r2SCAN run on InAlP2 (P-4m2), boron-on-indium substitution (B(In)) finished: Bader charge on B for defect charge state q = 0 = 0.55 e
r2SCAN+rVV10 run on CO adsorbate on Si–H-functionalized α-cristobalite SiO2(101) (Si–H: 4.9 nm⁻²), coverage 0.61 per nm², intact finished: Bader net charge on the adsorbed molecule or its fragments = 0.00 e, adsorption-induced change in vacuum level, ΔE_vac = -0.02 eV
r2SCAN run on a-InGaO (In:Ga = 1:1), In atom (bonded to 6 O; to 5 O without the defect; 3.73 Å from the defect) at interstitial H (charge -1; as a hydroxyl; nearest metals Ga at 2.6 Å, In at 2.6 Å, In at 2.6 Å, Ga at 3.1 Å and In at 3.2 Å) (remark: not checked against measurements; a learned potential made the glass; it may ionize in a larger cell; metals trap two of the electrons, and in HSE06 such forms are almost never as stable as charge +1; includes a lasting rearrangement of the glass; without the cell's charged background, about 0.2 eV higher per unit of positive charge; with the core hole its sign may differ) finished: In 1s binding energy shift in the initial-state approximation, relative to the In mean in the pristine film = 0.32 eV, initial-state In 1s core-level binding energy shift relative to the same atom in the defect-free structure = -0.08 eV
PBEsol on rescaled r2SCAN geometries (VASP) run on AlP (F-43m), O substituting for P at an intrinsic stacking fault (ISF) on (111), charge +1 (remark: not checked against measurements; uncertain by about 0.005 eV from the potential step across the fault) finished: dopant segregation energy at the site closest to the fault plane, taken from the side of the polar fault with the lower dopant energy, negative values meaning segregation is favored = 0.011 eV, dopant segregation energy at the most favorable site near the fault, taken from the side of the polar fault with the lower dopant energy, negative values meaning segregation is favored = -0.032 eV
ωB97M-V//ωB97X-D3(BJ) run on the gas-phase protolysis Sn(CH3)4 + N2H4 → Sn(NH2NH)(CH3)3 + CH4 finished: Eckart tunneling correction factor for the highest transition state at 100 °C = 2.1, Eckart tunneling correction factor for the highest transition state at 200 °C = 1.5, Eckart tunneling correction factor for the highest transition state at 300 °C = 1.3, Eckart tunneling correction factor for the highest transition state at 400 °C = 1.2
HISS run on zinc-blende SiGe (F-43m), complex formed by a carbon-on-silicon substitution and a hydrogen interstitial (C(Si)–H(i)), an ordered alloy, net spin 0 μB at charge +1 and 1 μB at charge 0 (remark: the same atoms are lower as another defect; other motions may carry the capture; such barriers missed their lab check, and real ones can be far lower) finished: electron capture barrier from Marcus theory (initial charge state +1) = 1.80 eV
RPBE//rev-vdW-DF2 run on Zn(C2H5)2(ads) → Zn(C2H5)(ads) + C2H5(ads) on Cl-covered Ir(111), initial Cl coverage 6.8 atoms nm⁻², 1.03 nm² cell (remark: the saddle is mainly another motion than the bond's breaking) finished: saddle-point energy with respect to the gaseous reactant = 0.53 eV, ΔETS relative to the clean surface (gas-phase reference for both) = 0.54 eV
PBEsol on HSE06 geometries run on monoclinic HfO2, complex formed by a magnesium-on-hafnium substitution and a sulfur-on-oxygen substitution (Mg(Hf)–S(O)), charge +1, spin 1/2, on the O site with 3 Hf at a mean 2.08 Å, about C1 symmetry, nucleus: S with 1 O at 1.61 Å, 1 Mg at 2.43 Å and 2 Hf at 2.70 to 2.95 Å, part of the defect and with the most spin (remark: this charge is never the stable one) finished: CQ(³³S) = 47.5 MHz, ∫(ρ↑ − ρ↓) dV over the atom's Voronoi cell = 0.530 electrons